r²SCAN gives the yttrium nickel indium germanide Y2NiInGe5 (Amm2) a formation energy per atom of -0.50 eV/atom.

r2SCAN+U predicts that the nickel iron tantalum oxide Ni7FeTa16O48 (C2/m) has a formation energy per atom of -2.80 eV/atom.

r²SCAN predicts that K2Na5 (C2/c) has a formation energy per atom of 0.03 eV/atom.

r²SCAN predicts that Hf7NbP16O56 (P1) has a formation energy per atom of -2.84 eV/atom.

r2SCAN+rVV10 gives Th5GeSe4 (Immm) a formation energy per atom of -1.61 eV/atom.

HSE06+D3 gives beta-gallium(II) sulfide (P6_3/mmc) a formation energy per atom of -0.77 eV/atom. Measurements on it find a formation enthalpy of -46.4 kcal/mol (298 K, combustion calorimetry).

r2SCAN+rVV10 gives the thallium telluride Tl2Te5 (C2/m) a formation energy per atom of -0.15 eV/atom.

r2SCAN+U gives CrSmGeO5 (Pbam) a formation energy per atom of -2.77 eV/atom.

r²SCAN gives Fe5Ir3 (Cmmm) a formation energy per atom of -0.17 eV/atom.

r²SCAN gives MnCo4Ga3 (Pmmm) a formation energy per atom of -0.20 eV/atom.

r2SCANh gives the magnesium mercury beryllium sulfide Mg8Hg3BeS12 (P1) a formation energy per atom of -1.26 eV/atom.

HSEsol gives Cd8Si8Sb15Te (C2) a formation energy per atom of 0.04 eV/atom.